Formula & Symmetry & System & Theory & Result & measured \\
\hline
Co$_3$Ge & Fm-3m & - & DFT-r2SCAN & shear modulus μ 81 GPa; elastic modulus 215 GPa & - \\
ThRhPtGaSi & Cmme & without spin polarization & DFT-r2SCAN & mean atomic volume 18 Å³/atom & - \\
K3CuC4 & Ibam & - & PBEsol, harmonic & minimum PBEsol ω$_{opt}$ at Γ (< 0 if imaginary) 32 cm⁻¹; ω$_{max}$(Γ) (PBEsol, no NAC) 1891 cm⁻¹; lowest phonon frequency at cell-doubling q-points (PBEsol, negative if imaginary) 14 cm⁻¹; most negative phonon frequency (PBEsol, 0 if no imaginary modes) 0 cm⁻¹; ω$_{max}$ (PBEsol phonons) 1891 cm⁻¹; average phonon wavenumber in GGA-PBEsol 335 cm⁻¹ & - \\
MnFeS2 & Pmc21 & - & DFT-r2SCAN & mean atomic volume 20 Å³/atom & - \\
RbPaS$_3$ & I4/mcm & - & DFT-r2SCAN & formation enthalpy -1.8 eV per atom & - \\
Bi$_7$O$_{12}$ & R-3 & - & DFT-r2SCAN & calculated energy gap 0.0 eV & - \\
MgAlCrO$_4$ spinel & Imma & - & DFT-r2SCAN & D$_{calc}$ 4.01 g/cm^3; energy above the lowest-energy combination of other phases 3 meV/atom; cohesive energy E$_c$ 5.82 eV per atom & - \\
BaAlSi & P-6m2 & - & DFT-r2SCAN & formation enthalpy -0.5 eV per atom & - \\
YHfRhAs$_2$ & R3m & - & DFT-r2SCAN & mean atomic volume 21 Å³/atom & - \\
MoSi$_2$ & Cccm & - & DFT-PBE & calculated energy gap 0.0 eV & - \\
Mg(OH)$_2$·H$_2$O & Cm & - & vdW-DF-cx & net magnetization 0.0 μB per atom & - \\
OsOBr & P2/c & - & r²SCAN+rVV10 & D$_{calc}$ 8.87 g/cm^3; energy above the lowest-energy combination of other phases 447 meV/atom; cohesive energy E$_c$ 4.53 eV per atom & - \\
Ba$_2$Mn$_4$SbP$_3$ & P4mm & - & DFT-HSE06 & E$_g$ (HSE06) 0.60 eV & - \\
MgZnTe$_2$ & I-42d & - & DFT-r2SCAN & formation enthalpy -0.8 eV per atom & - \\
2H-BaMnO$_3$ & P6$_3$/mmc & - & DFT-HSE06 & D$_{calc}$ 5.83 g/cm^3 & BaMnO3 (β, hexagonal, P63/mmc): density 6.11 g/cm³ (X-ray density) \\
CsSbF6 & P63/mmc & - & DFT-HSE06 & formation enthalpy -2.7 eV per atom & - \\
TiO2 & Cmce & - & r²SCANh & net magnetization 0.0 μB per atom & - \\
TlAgO$_2$ & R-3m & - & r²SCAN+rVV10 & B$_0$ 110 GPa & - \\
FeSnSe2 & P21/c & - & DFT-PBE & D$_{calc}$ 4.96 g/cm^3; energy above the lowest-energy combination of other phases 46 meV/atom; cohesive energy E$_c$ 3.66 eV per atom; electronic DOS g(E$_F$) 0.26 per eV per atom & - \\
K2NaTlBi2 & Ibam & - & r²SCAN+rVV10 & B$_0$ 18 GPa & - \\
RbAgAc$_2$Se$_4$ & R-3m & - & r²SCAN+rVV10 & mean atomic volume 31 Å³/atom & - \\
Na$_3$AsF$_6$ & C2/m & - & DFT-r2SCAN & mean atomic volume 14 Å³/atom & - \\
CaNi$_3$O$_6$ & Cmcm & - & r²SCAN+rVV10 & formation enthalpy -1.6 eV per atom & - \\
K2IrTa2O9 & P-3m1 & - & DFT-r2SCAN & D$_{calc}$ 7.11 g/cm^3; cohesive energy E$_c$ 5.81 eV per atom; electronic DOS g(E$_F$) 0.093 per eV per atom & - \\